Within HSE06 hybrid DFT, Sn substituting for Ga near the a-SiO2/a-InGaZnO4 interface (6.3 Å deep in a-InGaZnO4, measured from interface 1) (remark: one site in one model; shallow levels aren't counted) is found to have a stable charge state across the a-InGaZnO4 band gap of 1 e.